A Hg substitutional on Hf in monoclinic hafnium oxide (space group P21/c) (overall spin moment 1 μB when the defect charge is -1, 0 μB when it is -2) was studied in HISS (remark: the carrier changes its orbital on the way; the host also self-traps holes; from an extrapolated curve; such barriers missed their lab check, and real ones can be far lower), where its classical h⁺ capture barrier (CCD curve crossing, q_initial = -2) equals 0.18 eV.